DFT results

| crystal | space group | system | method | remark | result |
|---|---|---|---|---|---|
| ZnNiZr2 | P4/mmm | - | TPSS | - | DOS within ~0.2 eV of E_F 1.030 states/eV per atom; average Fermi velocity 2.661 10⁵ m/s |
| GaTlCl6 | R-3 | - | r²SCAN | - | electron effective mass m* 0.47 m_0 |
| ordered Bi2Te0.5Se2.5 | Cm | - | r2SCAN+D3(BJ) | without LO-TO splitting | highest optical phonon frequency at Γ 177 cm^-1 |
| ordered BaS0.5Se0.5 | R-3m | -2.4% uniaxial strain along [0001] | r²SCAN | - | E_strained − E_unstrained 2.931 meV atom⁻¹; stress along the uniaxial loading direction (positive for tension) -1.051 GPa |
| AlMoTi2N2 | Imm2 | - | r²SCAN | without LO-TO splitting | highest optical phonon frequency at Γ 674 cm^-1 |
| ZnN6 | P21/c | +0.75% uniaxial strain along [010] | PET-OMAD-S+D3(BJ) (machine-learned potential) | - | volume 13 Å³ per atom |
| Ag3Pt2 | R-3m | - | r²SCAN | - | cell length a 2.803 Å; cell length c 35.69 Å; mass density 14.64 g/cm^3; average distance from each atom to its closest neighbor 2.803 Å |
| SnIn3Rh2 | Fmm2 | - | BEEF-vdW | - | volume 21 Å³ per atom |